Calculated properties

GGA-PBE predicts that trigonal ZrCo6Ge6 (P-31m) has a density of states within about 0.4 eV of the Fermi level of 0.752 states/eV per atom.

RPBE predicts that tetragonal FeNiTlS2 (I-4m2) (remark: not the ground state) has a density of states within about 0.4 eV of the Fermi level of 0.653 states/eV per atom, a spin polarisation near the Fermi level of 26.66 % and a largest spin moment on one atom of 1.698 μB.

LDA predicts that monoclinic WCrSi4 (C2/m) has a density of states within about 0.4 eV of the Fermi level of 0.185 states/eV per atom.

GGA-PBE predicts that a neutral carbon antisite on the silicon site (next to 4 C) in monoclinic Sn2Si3C4Ge (Cm) (30-site supercell) has a density of states within about 0.4 eV of the Fermi level of 0.107 states/eV per atom.

r²SCAN predicts that boron replacing carbon (site 3 of 4) in trigonal Si2CGe (P3m1) (1-in-12 replacement) has a density of states within about 0.4 eV of the Fermi level of 0.111 states/eV per atom.

PBE+D3(BJ) predicts that a neutral tellurium antisite on the tungsten site (next to 2 Mo and 6 Te) in monoclinic W2Mo2SeTe7 (Pm) (24-site supercell) has a density of states within about 0.4 eV of the Fermi level of 0.382 states/eV per atom.

LDA predicts that antimony replacing silicon (next to 4 Co and 6 Ni) in orthorhombic CoNi3Si2 (Pmc21) (1-in-8 replacement) has a density of states within about 0.4 eV of the Fermi level of 0.510 states/eV per atom.

r²SCAN gives Ta substituting for Ti in TiNbGe4 (F222) (16.7% Ta) a density of states within about 0.4 eV of the Fermi level of 0.340 states/eV per atom.

r²SCAN gives the neutral cadmium vacancy in tetragonal Ti2Cd (I4/mmm) (27-site supercell) a density of states within about 0.4 eV of the Fermi level of 0.719 states/eV per atom.

LDA predicts that TiWO4 (P-421m) has a density of states within about 0.4 eV of the Fermi level of 0.488 states/eV per atom.

GGA-PBEsol predicts that a neutral hydrogen interstitial in L12 CoNi3 (32-site supercell) has a density of states within about 0.4 eV of the Fermi level of 1.354 states/eV per atom, a spin polarisation near the Fermi level of -71.94 %, a net spin moment of the cell of 28.12 μB and a largest spin moment on one atom of 1.677 μB.

rSCAN gives the neutral silicon vacancy (next to 1 Co, 3 Ni and 6 Si) in trigonal TiCoNiSi6 (P3m1) (36-site supercell) a density of states within about 0.4 eV of the Fermi level of 0.342 states/eV per atom.

GGA-PBEsol gives cadmium replacing tin in A15 Nb3Sn (Pm-3n) (1-in-8 replacement) (remark: doubtful) a density of states within about 0.4 eV of the Fermi level of 1.120 states/eV per atom.

WC gives the neutral phosphorus vacancy (4-fold site) in orthorhombic WP2 (Cmc21) (36-site supercell) a density of states within about 0.4 eV of the Fermi level of 0.329 states/eV per atom.

GGA-PBEsol gives NiPdPt2Co4O8 (C2/m) a density of states within about 0.4 eV of the Fermi level of 0.382 states/eV per atom and a spin polarisation near the Fermi level of -1.89 %.

GGA-PBEsol predicts that vanadium replacing hafnium (next to 2 C and 1 N) in monoclinic Hf2Ti2CN (Pm) (with 12.5% vanadium) has a density of states within about 0.4 eV of the Fermi level of 0.552 states/eV per atom.

LAK gives rhombohedral Si2GeSn (R3m) a density of states within about 0.4 eV of the Fermi level of 0.032 states/eV per atom.

rev-vdW-DF2 predicts that Mn5Si3-type Y5Si3 has a density of states within about 0.4 eV of the Fermi level of 0.660 states/eV per atom.

GGA-PBEsol gives rhombohedral FePtSi4 (R-3m) a density of states within about 0.4 eV of the Fermi level of 0.410 states/eV per atom.

r²SCAN+rVV10 predicts that tetragonal FeS (P4/nmm) has a density of states within about 0.4 eV of the Fermi level of 0.539 states/eV per atom.

GGA-PBE gives a ruthenium substitutional in cubic Co (Fm-3m) (with 3.7% ruthenium) a density of states within about 0.4 eV of the Fermi level of 1.156 states/eV per atom, a spin polarisation near the Fermi level of -62.85 %, a net spin moment of the cell of 45.19 μB and a largest spin moment on one atom of 1.819 μB.

LDA predicts that the neutral phosphorus vacancy in tetragonal LiFeP (P4/nmm) (24-site supercell) has a density of states within about 0.4 eV of the Fermi level of 0.571 states/eV per atom, a spin polarisation near the Fermi level of -29.92 %, a net spin moment of the cell of 5.091 μB and a largest spin moment on one atom of 1.263 μB.

r²SCAN gives niobium replacing molybdenum (site 1 of 4) in orthorhombic TiMo7 (Cmmm) (with 3.57% niobium) a density of states within about 0.4 eV of the Fermi level of 0.548 states/eV per atom.

GGA-PBE predicts that Fe4PtNi3 (Cmmm) has a density of states within about 0.4 eV of the Fermi level of 0.757 states/eV per atom, a spin polarisation near the Fermi level of -43.97 % and a largest spin moment on one atom of 2.733 μB.